First-principles data

Ag32Zr7TiSe32 [I-42m, no. 121]
functional: HSEsol
ρ_calc: 6.12 g/cm^3
formation energy ΔEcp relative to the most competing phases: 20 meV/atom

K2Ag2GeSe4 [Fddd, no. 70]
functional: r2SCAN meta-GGA
ρ_calc: 4.48 g/cm^3
formation energy ΔEcp relative to the most competing phases: -18 meV/atom
E_coh per atom: 3.13 eV atom⁻¹
experiment: K2Ag2GeSe4 (orthorhombic): density 4.56 g/cm³ (X-ray density)

AlB2-type NbB2 [P6/mmm]
functional: r2SCAN meta-GGA
ρ_calc: 6.87 g/cm^3
formation energy ΔEcp relative to the most competing phases: 2 meV/atom
E_coh per atom: 7.03 eV atom⁻¹
Fermi-level density of states: 0.33 per eV per atom
experiment: density 6.98 g/cm³ (hexagonal), cohesive energy 7.05 eV per atom (hexagonal, atomization energy from thermochemical data at 298 K)

CuAl2-type Ta2Ni [I4/mcm, no. 140]
functional: r2SCAN meta-GGA
ρ_calc: 15.06 g/cm^3
formation energy ΔEcp relative to the most competing phases: -58 meV/atom
E_coh per atom: 7.11 eV atom⁻¹
Fermi-level density of states: 0.85 per eV per atom